corundum-type vanadium sesquioxide, at 3 GPa by DFT-r2SCAN -> ΔV/V_0 -1.266 %
In3Al4P4As3 (space group R3m), at 6 GPa by DFT-HSE06 -> ΔV/V_0 -6.737 %
rhombohedral Al2In3N4Sb (space group R3m), at 4.5 GPa by DFT-r2SCAN -> ΔV/V_0 -3.740 %
tetragonal Cu12NbTi2 (space group I4/m), at 15 GPa by DFT-r2SCAN -> ΔV/V_0 -7.387 %
tetragonal BrCN (space group P4/nmm), at 0.5 GPa by HSE06+D3 -> ΔV/V_0 -7.696 %
rhombohedral CS14 (space group R-3m), at 8 GPa by HSE06+D3 -> ΔV/V_0 -31.38 %
hexagonal AlC2InV4 (space group P-6m2), at 6 GPa by DFT-r2SCAN -> ΔV/V_0 -3.135 %
tetragonal Co2Si2Y (space group I4/mmm), at 5 GPa by DFT-r2SCAN -> ΔV/V_0 -2.947 %
tetragonal C2N2Zn (space group I-42d), at 4 GPa by HSE06+D3 -> ΔV/V_0 -29.57 %
Ge2Si5C (space group P3m1), at 6 GPa by DFT-r2SCAN -> ΔV/V_0 -5.355 %
tetragonal Co3Nb (space group I4/mmm), at 1.5 GPa by DFT-PBEsol -> ΔV/V_0 -0.630 %
mitrofanovite Pt3Te4 (space group R-3m), at 1 GPa by DFT-r2SCAN -> ΔV/V_0 -2.191 %
NbMo3Se6Te2 (space group P3m1), at 2 GPa by r2SCAN+D3(BJ) -> ΔV/V_0 -3.907 %
rhombohedral Ba3OS4Si (space group R3m), at 1 GPa by DFT-HSE06 -> ΔV/V_0 -2.344 %
Zr2WTi2C5 (space group R-3m), at 4 GPa by DFT-r2SCAN -> ΔV/V_0 -1.435 %
trigonal Al2CuHf2Ni3 (space group P3m1), at 3 GPa by DFT-r2SCAN -> ΔV/V_0 -1.778 %